| formula | space group | theory | net spin moment [Bohr magnetons per atom] |
|---|---|---|---|
| TlMn3Fe4O12 | C2/m | r2SCAN | 0.2 |
| SrFeNbO5 | C2/c, monoclinic | r2SCAN | 0.0 |
| La2Ag2V3O10 | I4/mmm, tetragonal | r2SCAN | 0.2 |
| Y4Cr3B6 | R-3m, rhombohedral | PBE | 0.0 |